We ran scalar-relativistic r2SCAN on a pair of neutral Sc and La atoms in vacuum (lowest electronic state found, positive if the La end is positive) and found that its permanent dipole moment (PDM) at R = 0.3 Å is 1.40 D, its permanent dipole moment (PDM) at R = 0.35 Å is -0.40 D, its permanent dipole moment (PDM) at R = 0.4 Å is -1.71 D, its permanent dipole moment (PDM) at R = 0.45 Å is -0.23 D, its permanent dipole moment (PDM) at R = 0.5 Å is -0.29 D and its permanent dipole moment (PDM) at R = 0.6 Å is -1.26 D.

When gaseous CrOBr2 (name: dibromooxochromium) is calculated with ωB97M-V without VV10//ωB97X-D3(BJ), the dipole moment is 0.42 D.

We ran ωB97X-D3(BJ) on gaseous RhH(CH2CHCH2)Cl(CO) and found that its dipole moment is 5.54 D.

When gaseous [AgH]2 is calculated with PBE0-D3(BJ), the dipole moment is 6.73 D, the HOMO energy level is -6.06 eV, the calculated E_gap (HOMO-LUMO) is 3.00 eV, the zero point energy is 31.1 kJ mol⁻¹, the standard absolute molar entropy, 298 K is 299 J/(mol K) and the harmonic frequency of the strongest IR band is 1072 cm^-1.

When gaseous Al(hfac)(CH3)2 (hfac: hexafluoroacetylacetonate) is calculated with PBE0-D3(BJ), the electric dipole moment is 1.20 D, the HOMO energy level is -7.49 eV, the calculated ΔE_HOMO-LUMO is 4.07 eV, the zero-point vibration energy is 366.5 kJ mol⁻¹ and the S⦵ at 298 K is 557 J/(mol K).

We ran PBE0-D3(BJ) on gaseous La(dmamp)3 (dmamp: 1-dimethylamino-2-methyl-2-propoxo) and found that its dipole moment is 2.64 D, its HOMO energy level is -6.05 eV, its calculated E_gap (HOMO-LUMO) is 5.70 eV, its zero point energy is 1568.0 kJ mol⁻¹, its standard absolute molar entropy, 298 K is 839 J/(mol K) and its harmonic frequency of the strongest IR band is 1237 cm^-1.

We ran ωB97X-D3(BJ) on gaseous Hf(CH3O)3(SiH3) and found that its dipole moment is 4.14 D.

When gaseous Re(C5H5)(CO)3 (from the crystal with space group P21/c, 4 formula units per primitive cell, hypothetical packing copied from the Mn analogue) is calculated with rev-vdW-DF2, the dipole moment is 5.15 D and the mean distance between bonded rhenium and carbon atoms is 2.171 Å.

We ran scalar-relativistic r2SCAN on a pair of neutral Na and Hg atoms in vacuum (lowest electronic state found, positive if the Hg end is positive) and found that its permanent dipole moment (PDM) at R = 2 Å is 0.63 D, its permanent dipole moment (PDM) at R = 2.2 Å is 0.26 D, its permanent dipole moment (PDM) at R = 2.4 Å is -0.07 D, its permanent dipole moment (PDM) at R = 2.6 Å is -0.34 D, its permanent dipole moment (PDM) at R = 2.8 Å is -0.53 D and its permanent dipole moment (PDM) at R = 3 Å is -0.68 D.

When a pair of neutral Ca and Hg atoms in vacuum (lowest electronic state found, positive if the Hg end is positive) is calculated with scalar-relativistic r2SCAN, the permanent dipole moment (PDM) at R = 1.3 Å is -6.30 D, the permanent dipole moment (PDM) at R = 1.4 Å is -6.82 D, the permanent dipole moment (PDM) at R = 1.5 Å is -7.23 D, the permanent dipole moment (PDM) at R = 1.6 Å is -7.57 D, the permanent dipole moment (PDM) at R = 1.8 Å is -1.35 D and the permanent dipole moment (PDM) at R = 2 Å is -1.54 D.

We ran scalar-relativistic r2SCAN on a pair of neutral Al and Ca atoms in vacuum (lowest electronic state found, positive if the Ca end is positive) and found that its permanent dipole moment (PDM) at R = 0.15 Å is -1.51 D, its permanent dipole moment (PDM) at R = 0.2 Å is -3.17 D, its permanent dipole moment (PDM) at R = 0.25 Å is -3.72 D, its permanent dipole moment (PDM) at R = 0.3 Å is -4.04 D, its permanent dipole moment (PDM) at R = 0.35 Å is -1.36 D and its permanent dipole moment (PDM) at R = 0.4 Å is -0.56 D.

When gaseous CH3C(O)OSiH2OSiH2OSiH2OH is calculated with ωB97X-D3(BJ), the dipole moment is 3.37 D.